Calculated properties

Within rev-vdW-DF2, SbNbSe4 in C2/m is found to have a volume of 25.8 Å³/atom. A substitutional germanium impurity at the indium site (site 1 of 3) in yttrium scandium indium nitride YSc2In3N6 in Pmm2, no. 25 (1 in 6) was studied in r2SCAN+SOC, where its energy of substitution equals 1.67 eV. A neutral vacant copper site in Mg-Cu-Zn compound MgCu2Zn10 in P-1, no. 2 (26-atom cell) was studied in HISS, where its average DOS within approximately ±0.4 eV of the Fermi level equals 0.250 states/eV per atom. Within WC, CV2 in P-3m1, no. 164 is found to have an average DOS within approximately ±0.4 eV of the Fermi level of 0.647 states/eV per atom. Ag substituting for Pt (11-fold site) in MnPt5P in P4/mmm (1 in 20) was studied in PBEsol (remark: doubtful), where its cell spin magnetic moment equals 18.06 μB. Within PBEsol, a neutral Se interstitial in MgIn5Se8 in I-4m2 (28-atom cell) is found to have an average DOS within approximately ±0.4 eV of the Fermi level of 0.119 states/eV per atom. Within HSE06+D3, a sheet of YSiTe3 in P-31m, no. 162 (3 layers) is found to have an effective mass of electrons of 0.32 m₀. the cerium osmium silicide CeOsSi3 in I4mm, no. 107 was studied in optB86b-vdW, where its calculated Eg equals 0.00 eV. Within HSE06, the (11-20) surface of RbScTe2 in P63/mmc (10.6 Å film) is found to have a calculated Eg of 1.83 eV. Within PBEsol+DMFT, the Sc-Co-Sn compound Sc5Co4Sn in P4/mmm, no. 123 is found to have a largest long-lived d-shell local moment in the paramagnetic state of 0.227 μB, a largest instantaneous d-electron local moment of 1.422 μB and a QP mass enhancement of 1.322. Within SevenNet-0 (machine-learned potential), the calcium ruthenium rhodium oxide Ca2RuRhO6 in C2/m, no. 12 is found to have a lowest optical phonon frequency at Γ (imaginary shown as negative) of 94.04 cm^-1. Within PBEsol, a substitutional indium impurity at the aluminum site in Ca-Au-Al compound CaAu8Al4 in C2/m, no. 12 (1 in 8) is found to have an average DOS within approximately ±0.4 eV of the Fermi level of 0.316 states/eV per atom. Ni3GeSe4 in I-42m was studied in MACE-MPA-0 (machine-learned potential), where its E_form equals -0.23 eV/atom. Within r²SCAN, the orthorhombic beryllium silicon nitride(100) surface in Pna2_1, no. 33 (10.0 Å film) is found to have a calculated smallest direct gap of 2.912 eV. Within r2SCAN+SOC, SrCo2GeP in I4mm, no. 107 is found to have an average DOS within approximately ±0.4 eV of the Fermi level of 0.549 states/eV per atom. Ni substituting for Pd (site 3 of 3) in Pt3Pd5 in R-3m (1 in 20) was studied in HISS (remark: doubtful: the cells may be in different spin or electronic states, so their differences needn't come from the stated change), where its average DOS within approximately ±0.4 eV of the Fermi level equals 0.408 states/eV per atom. the Ca-Mg-Y compound CaMgY2 in P4mm, no. 99 was studied in r²SCAN, where its average DOS within approximately ±0.4 eV of the Fermi level equals 1.286 states/eV per atom. MnFe3Se4F4 in P3m1 was studied in r2SCAN+rVV10, where its net magnetization equals 1.25 μB per atom. the Ti-Co compound Ti2Co7 in Fmmm, no. 69 was studied in r²SCAN (remark: doubtful; without LO-TO splitting), where its highest optical phonon frequency at Γ equals 388 cm^-1. Within rVV10, the (0001) surface of Co-Al compound CoAl3 in P6_3/mmc, no. 194 (11.2 Å film) (remark: doubtful: it includes the strain energy of another functional's geometry) is found to have a surface energy of 1.62 J m-2. Y3PSb2 in I4/mmm, no. 139 was studied in HSE06, where its average DOS within approximately ±0.2 eV of the Fermi level equals 0.081 states/eV per atom. Within SOGGA, a neutral Li interstitial in SnGe6Si9 in Pm (32-atom cell, from the pure elements) (remark: doubtful: it includes the strain energy of another functional's geometry) is found to have a formation enthalpy of -0.14 eV. The (11-20) surface of rubidium lithium rhodium hydride Rb2LiRhH6 in P-3m1, no. 164 (11.8 Å film) was studied in LDA (remark: doubtful: it includes the strain energy of another functional's geometry), where its surface energy equals 0.35 J m-2. A substitutional gallium impurity at the germanium site (next to 2 C and 2 Ge) in Ge4SiC in I-4m2, no. 119 (1 in 20) was studied in r²SCAN, where its length of lattice vector a equals 3.693 Å, its lattice parameter c equals 16.13 Å, its mean distance between the dopant and its 4 nearest neighbours equals 2.290 Å and its relative change in mean atomic volume equals -0.258 %.